Calculated properties

compound  space group  case  functional  result
tungsten ruthenium iridium silicide WRu3IrSi5  P4mm, No. 99  -  PBEsol  calculated Eg 0.00 eV
Fe-Co-Au compound FeCo3Au3  Cm, No. 8  -3% uniaxial strain along [100]  EAM (force field)  E_strained − E_unstrained 1.116 meV/atom; uniaxial normal stress (compression negative) -0.740 GPa